Simulation summary

r2SCAN+rVV10 run on TaNbCo2Si2 [P-4m2], -0.75% biaxial strain in the (001) plane finished: theoretical direct gap Eg,dir = 1.540 eV
PET-MAD-S 1.6 (machine-learned potential) run on ordered Rb0.5Cs0.5ZnAs0.25P0.75 [#8] finished: volume = 28 Å^3/atom
GGA-PBEsol run on BaSiCl6 [#225] finished: static relative permittivity = 8
DFT-LDA run on ZrPd2Ga [#225] finished: near-Fermi-level density of states (DOS, window half-width ≈ 0.2 eV) = 0.660 states/eV per atom, avg. Fermi velocity vF = 3.854 10⁵ m/s